Calculated properties

With optB88-vdW, we obtain for LaCo2Ni2Zn in Ama2 (remark: doubtful: it includes the strain energy of another functional's geometry) a LaNi₄Zn–LaCo₄Zn mixing energy (P-6m2 endmembers as reference) of 23.02 meV/atom.
With SCAN, we obtain for hexagonal LaCo₃NiZn in P-6m2 (remark: doubtful: it includes the strain energy of another functional's geometry) a LaNi₄Zn–LaCo₄Zn mixing energy (P-6m2 endmembers as reference) of -31.95 meV/atom.